Computed values

With DD-r²SCAN, we obtain for a Sb_Ge center in rutile GeO2 (in its lowest form at each charge) (remark: not checked against measurements) a lowest eigenvalue of the elastic dipole tensor in charge state +1, with the Fermi level at the VBM (positive for lattice expansion) of 9.2 eV, a middle principal elastic dipole moment at charge +1, Fermi level at VBM (sign convention: positive expands the crystal) of 10.8 eV and a highest principal component of the elastic dipole tensor, P_max (charge state +1, Fermi level at the valence band maximum, positive for expansion of the host) of 15.0 eV. With r²SCAN, we obtain for a Zr_Al-Zr_Al pair in wurtzite AlN (in its lowest form at each charge) (remark: not checked against measurements) a lowest eigenvalue of the elastic dipole tensor in charge state -1, with the Fermi level at the VBM (positive for lattice expansion) of 6.2 eV, a middle principal elastic dipole moment at charge -1, Fermi level at VBM (sign convention: positive expands the crystal) of 34.5 eV and a highest principal component of the elastic dipole tensor, P_max (charge state -1, Fermi level at the valence band maximum, positive for expansion of the host) of 38.7 eV. Calculations on F on N's site next to a vacancy of Ga in wurtzite GaN (P63mc) (in its lowest form at each charge) with r²SCAN (remark: not checked against measurements) yield a lowest eigenvalue of the elastic dipole tensor in charge state -1, with the Fermi level at the VBM (positive for lattice expansion) of 4.3 eV, a middle principal elastic dipole moment at charge -1, Fermi level at VBM (sign convention: positive expands the crystal) of 4.5 eV and a highest principal component of the elastic dipole tensor, P_max (charge state -1, Fermi level at the valence band maximum, positive for expansion of the host) of 6.2 eV. With GGA-PBEsol, we obtain for a Re_Ta-v_Ta pair in α-Ta (in the lowest form on its migration path) (remark: this method missed its lab check) a minimum principal component of the elastic dipole tensor (positive = expansive) of -15.4 eV, an intermediate principal elastic dipole component (sign convention: positive = expansive) of -14.8 eV and a largest eigenvalue of the defect force-dipole tensor (positive when the defect expands the lattice) of -14.8 eV. Calculations on Hf on Al's site next to Hf on Al's site in α-Al2O3 (R-3c) (in its lowest form at each charge) with r²SCAN (remark: the spin is unsure; the supercell may bias an open shell's anisotropy; not checked against measurements) yield a P_min (q = 0), lowest principal value of the elastic dipole tensor Pij (P > 0 for expansion) of 28.7 eV, a second-largest principal component of the elastic dipole tensor for charge state 0 (positive if the defect expands the lattice) of 35.2 eV and a largest eigenvalue of the defect force-dipole tensor at charge 0 (positive when the defect expands the lattice) of 46.8 eV. Calculations on Cu on Zn's site next to Sn on Zn's site in wurtzite ZnO (P63mc) (in its lowest form at each charge) with HSEsol (remark: not checked against measurements) yield a lowest eigenvalue of the elastic dipole tensor in charge state +1, with the Fermi level at the VBM (positive for lattice expansion) of 5.4 eV, a middle principal elastic dipole moment at charge +1, Fermi level at VBM (sign convention: positive expands the crystal) of 12.9 eV and a highest principal component of the elastic dipole tensor, P_max (charge state +1, Fermi level at the valence band maximum, positive for expansion of the host) of 14.9 eV. Calculations on a Ti_Ni-v_Ni pair in cubic Ni (Fm-3m) (in the lowest form on its migration path) with GGA-PBEsol (remark: the same calculation in RPBE missed its lab check) yield a minimum principal component of the elastic dipole tensor (positive = expansive) of -2.8 eV, an intermediate principal elastic dipole component (sign convention: positive = expansive) of -0.2 eV and a largest eigenvalue of the defect force-dipole tensor (positive when the defect expands the lattice) of 0.8 eV. Calculations on a Hf_Si-Zr_Si pair in low quartz (SiO2) (in its lowest form at each charge) with HSE (remark: the supercell may bias an open shell's anisotropy; depends on the cell's size; not checked against measurements) yield a lowest eigenvalue of the elastic dipole tensor in charge state +1, with the Fermi level at the VBM (positive for lattice expansion) of -3.3 eV, a middle principal elastic dipole moment at charge +1, Fermi level at VBM (sign convention: positive expands the crystal) of 1.9 eV and a highest principal component of the elastic dipole tensor, P_max (charge state +1, Fermi level at the valence band maximum, positive for expansion of the host) of 12.8 eV. With HSE, we obtain for a N_O-Sn_Ga pair in β-Ga2O3 (in its lowest form at each charge) (remark: the supercell may bias an open shell's anisotropy; not checked against measurements) a lowest eigenvalue of the elastic dipole tensor in charge state +1, with the Fermi level at the VBM (positive for lattice expansion) of 6.4 eV, a middle principal elastic dipole moment at charge +1, Fermi level at VBM (sign convention: positive expands the crystal) of 9.6 eV and a highest principal component of the elastic dipole tensor, P_max (charge state +1, Fermi level at the valence band maximum, positive for expansion of the host) of 11.9 eV. With HSE, we obtain for interstitial N in rutile SnO2 (P42/mnm) (in the lowest form on its migration path) (remark: not checked against measurements) a lowest eigenvalue of the elastic dipole tensor in charge state +3, with the Fermi level at the VBM (positive for lattice expansion) of 9.9 eV, a middle principal elastic dipole moment at charge +3, Fermi level at VBM (sign convention: positive expands the crystal) of 16.4 eV and a highest principal component of the elastic dipole tensor, P_max (charge state +3, Fermi level at the valence band maximum, positive for expansion of the host) of 19.4 eV. Calculations on a Mg_B-Si_B pair in c-BN (in its lowest form at each charge) with DD-r²SCAN (remark: not checked against measurements) yield a P_min (q = 0), lowest principal value of the elastic dipole tensor Pij (P > 0 for expansion) of 38.4 eV, a second-largest principal component of the elastic dipole tensor for charge state 0 (positive if the defect expands the lattice) of 42.7 eV and a largest eigenvalue of the defect force-dipole tensor at charge 0 (positive when the defect expands the lattice) of 45.3 eV. With HSE, we obtain for a Si_Ga-v_Ga pair in zinc blende GaAs (F-43m) (in its lowest form at each charge) a lowest eigenvalue of the elastic dipole tensor in charge state -1, with the Fermi level at the VBM (positive for lattice expansion) of -12.2 eV, a middle principal elastic dipole moment at charge -1, Fermi level at VBM (sign convention: positive expands the crystal) of -6.7 eV and a highest principal component of the elastic dipole tensor, P_max (charge state -1, Fermi level at the valence band maximum, positive for expansion of the host) of -5.4 eV. Calculations on an In_Hf-N_O pair in m-HfO2 (in its lowest form at each charge) with r²SCAN (remark: the supercell may bias an open shell's anisotropy; not checked against measurements) yield a lowest eigenvalue of the elastic dipole tensor in charge state +1, with the Fermi level at the VBM (positive for lattice expansion) of 3.1 eV, a middle principal elastic dipole moment at charge +1, Fermi level at VBM (sign convention: positive expands the crystal) of 7.1 eV and a highest principal component of the elastic dipole tensor, P_max (charge state +1, Fermi level at the valence band maximum, positive for expansion of the host) of 12.6 eV. Calculations on a La_Zr-H_i pair in m-ZrO2 (in its lowest form at each charge) with r²SCAN (remark: not checked against measurements) yield a P_min (q = 0), lowest principal value of the elastic dipole tensor Pij (P > 0 for expansion) of 16.2 eV, a second-largest principal component of the elastic dipole tensor for charge state 0 (positive if the defect expands the lattice) of 22.0 eV and a largest eigenvalue of the defect force-dipole tensor at charge 0 (positive when the defect expands the lattice) of 23.8 eV. With HSE, we obtain for a Sn_In-H_i pair in zinc blende InP (F-43m) (in its lowest form at each charge) (remark: the pair may not be bound) a lowest eigenvalue of the elastic dipole tensor in charge state +2, with the Fermi level at the VBM (positive for lattice expansion) of 6.1 eV, a middle principal elastic dipole moment at charge +2, Fermi level at VBM (sign convention: positive expands the crystal) of 6.3 eV and a highest principal component of the elastic dipole tensor, P_max (charge state +2, Fermi level at the valence band maximum, positive for expansion of the host) of 9.7 eV. With HSE, we obtain for an As_B-Be_B pair in c-BAs (in its lowest form at each charge) (remark: not checked against measurements) a lowest eigenvalue of the elastic dipole tensor in charge state +1, with the Fermi level at the VBM (positive for lattice expansion) of 18.7 eV, a middle principal elastic dipole moment at charge +1, Fermi level at VBM (sign convention: positive expands the crystal) of 20.3 eV and a highest principal component of the elastic dipole tensor, P_max (charge state +1, Fermi level at the valence band maximum, positive for expansion of the host) of 20.5 eV. With DD-r²SCAN, we obtain for an Al_Si-N_O pair in sinoite (Si2N2O) (in its lowest form at each charge) (remark: the supercell may bias an open shell's anisotropy; not checked against measurements) a P_min (q = 0), lowest principal value of the elastic dipole tensor Pij (P > 0 for expansion) of 8.0 eV, a second-largest principal component of the elastic dipole tensor for charge state 0 (positive if the defect expands the lattice) of 9.6 eV and a largest eigenvalue of the defect force-dipole tensor at charge 0 (positive when the defect expands the lattice) of 10.7 eV. Calculations on a Na_Zn-Na_Zn pair in sphalerite (ZnS) (in its lowest form at each charge) with HSE (remark: not checked against measurements) yield a P_min (q = 0), lowest principal value of the elastic dipole tensor Pij (P > 0 for expansion) of 3.7 eV, a second-largest principal component of the elastic dipole tensor for charge state 0 (positive if the defect expands the lattice) of 13.7 eV and a largest eigenvalue of the defect force-dipole tensor at charge 0 (positive when the defect expands the lattice) of 15.0 eV. With DD-r²SCAN, we obtain for Al on Si's site next to a vacancy of O in HfSiO4 (I41/amd) (in its lowest form at each charge) (remark: the pair may not be bound; not checked against measurements) a lowest eigenvalue of the elastic dipole tensor in charge state -1, with the Fermi level at the VBM (positive for lattice expansion) of -2.4 eV, a middle principal elastic dipole moment at charge -1, Fermi level at VBM (sign convention: positive expands the crystal) of 1.8 eV and a highest principal component of the elastic dipole tensor, P_max (charge state -1, Fermi level at the valence band maximum, positive for expansion of the host) of 6.0 eV. Calculations on Zr on Ga's site in CuAu-I ordered InGaAs2 (P-4m2) (an ordered alloy, in its lowest form at each charge) with HSE (remark: not checked against measurements) yield a lowest eigenvalue of the elastic dipole tensor in charge state +1, with the Fermi level at the VBM (positive for lattice expansion) of 2.7 eV, a middle principal elastic dipole moment at charge +1, Fermi level at VBM (sign convention: positive expands the crystal) of 7.0 eV and a highest principal component of the elastic dipole tensor, P_max (charge state +1, Fermi level at the valence band maximum, positive for expansion of the host) of 7.0 eV. With r²SCAN, we obtain for Pt on Si's site next to Sn on Si's site in diamond cubic Si (Fd-3m) (in its lowest form at each charge) a lowest eigenvalue of the elastic dipole tensor in charge state +1, with the Fermi level at the VBM (positive for lattice expansion) of 2.9 eV, a middle principal elastic dipole moment at charge +1, Fermi level at VBM (sign convention: positive expands the crystal) of 4.2 eV and a highest principal component of the elastic dipole tensor, P_max (charge state +1, Fermi level at the valence band maximum, positive for expansion of the host) of 12.2 eV. With DD-r²SCAN, we obtain for a Cl_O-Mg_Cu pair in cuprite (Cu2O) (in its lowest form at each charge) (remark: the supercell may bias an open shell's anisotropy; not checked against measurements) a lowest eigenvalue of the elastic dipole tensor in charge state -1, with the Fermi level at the VBM (positive for lattice expansion) of -9.5 eV, a middle principal elastic dipole moment at charge -1, Fermi level at VBM (sign convention: positive expands the crystal) of -4.8 eV and a highest principal component of the elastic dipole tensor, P_max (charge state -1, Fermi level at the valence band maximum, positive for expansion of the host) of -2.2 eV. Calculations on a Re_Ta-v_Ta pair in WC-type TaN (in the lowest form on its migration path) with r²SCAN (remark: a rival form or path lies close; not checked against measurements) yield a minimum principal component of the elastic dipole tensor (positive = expansive) of -24.2 eV, an intermediate principal elastic dipole component (sign convention: positive = expansive) of -11.3 eV and a largest eigenvalue of the defect force-dipole tensor (positive when the defect expands the lattice) of -7.3 eV. With HSE, we obtain for a N_O-N_O pair in ordered Hf0.5Zr0.5O2 (Pc) (an ordered alloy, in its lowest form at each charge) (remark: the spin is unsure; not checked against measurements) a lowest eigenvalue of the elastic dipole tensor in charge state +2, with the Fermi level at the VBM (positive for lattice expansion) of 5.9 eV, a middle principal elastic dipole moment at charge +2, Fermi level at VBM (sign convention: positive expands the crystal) of 9.4 eV and a highest principal component of the elastic dipole tensor, P_max (charge state +2, Fermi level at the valence band maximum, positive for expansion of the host) of 16.5 eV.